Crystal	Symmetry	Case	Method	Result	expt.
Cs2Al2GeTeO9	P2_1/m, #11	-	HSE06	net moment 0.00 μB per atom	-
Ca7Sn2Bi2	R-3m, #166	-	r2SCAN	shear modulus 18 GPa; Young's modulus 45 GPa	-
Th3P4-type La3S4	-	-	r²SCAN+rVV10	energy of formation -2.51 eV per atom	formation enthalpy = -401 kcal/mol (298 K)
Ba2PbTaO6	R-3, #148	(11-20) face	LDA	surface energy 0.56 J/m²	-
Ti4GeN3	P6_3/mmc, #194	(10-12) face	r2SCAN	surface energy 1.91 J/m²	-
trigermanium tetranitride	Pmn2_1, #31	(110) face	r2SCAN	surface energy 1.35 J/m²	-
CsRu(CN)3	P4bm, #100	-	r²SCAN+rVV10	shear modulus 30 GPa; Young's modulus 81 GPa	-
RbKAuSb	Pmmn, #59	-	r²SCAN+rVV10	bulk modulus 20 GPa	-
La3Ag3Sb4	I-43d, #220	-	a learned potential, quasi-harmonic to first order, on a structure that the potential relaxed and DFT didn't	mean linear thermal expansion at 300 K by a learned potential 12.5 10⁻⁶/K; mean linear thermal expansion from 300 to 1000 K by a learned potential 12.8 10⁻⁶/K; mean Grüneisen parameter at 300 K by a learned potential 1.83; thermal pressure coefficient at 300 K by a learned potential 2.86 MPa/K; thermal expansion along a at 300 K by a learned potential 12.5 10⁻⁶/K; thermal expansion along b at 300 K by a learned potential 12.5 10⁻⁶/K	-
MgZnF4	P2/c	temperature: 300	Boltzmann equation in PET-MAD, on a structure that the potential relaxed and DFT didn't	share of the lattice thermal conductivity that is tunnelling between modes at 300 K by the Boltzmann equation in a learned potential 8.00 %; share of the heat-carrying phonons' scattering that is by four-phonon collisions at 300 K by the Boltzmann equation in a learned potential 6.0 %; free path beyond which half of the heat is carried at 300 K by the Boltzmann equation in a learned potential 21.3 nm; lattice thermal conductivity along a at 300 K by the Boltzmann equation in a learned potential 6.20 W/(m K); lattice thermal conductivity along b at 300 K by the Boltzmann equation in a learned potential 6.17 W/(m K); lattice thermal conductivity along c at 300 K by the Boltzmann equation in a learned potential 7.08 W/(m K)	-
RbNi2F6	Fd-3m, #227	-	r2SCAN	largest atomic moment 1.35 μB; magnetisation 0.28 T; size of the spin polarisation at Fermi level 100 %; lead of parallel spins over the best other order 39 meV per magnetic atom	-
NiO	Fm-3m	temperature: 300, mass of: O, mass: 4.0	Boltzmann equation in the hybrid HSE06, with O's mass set to 4	mean width of the phonons, as a share of their frequency, at 300 K by the Boltzmann equation in HSE06, with one element's mass changed 1.13 %; share of the lattice thermal conductivity that is tunnelling between modes at 300 K by the Boltzmann equation in HSE06, with one element's mass changed 0.18 %; share of the heat-carrying phonons' scattering that is by four-phonon collisions at 300 K by the Boltzmann equation in HSE06, with one element's mass changed 9.9 %; free path beyond which half of the heat is carried at 300 K by the Boltzmann equation in HSE06, with one element's mass changed 163.1 nm	-